{"compound": "molybdenite (molybdenum(IV) sulfide)", "space_group": "P63/mmc", "system": "Cl incorporated on the S sublattice neighboring P incorporated on the S sublattice (ClS–PS), 2H phase, at the experimental lattice parameters, q = 0", "method": "DFT (r2SCAN)", "remark": "such values missed their lab check, which had only other elements", "Mo 3d ΔBE (initial state, defective minus perfect crystal, 3-atom average at 1.8 Å from the defect center) [eV]": -0.07, "S 2p ΔBE (initial state, defective minus perfect crystal, 11-atom average at 3.5 Å from the defect center) [eV]": 0.01}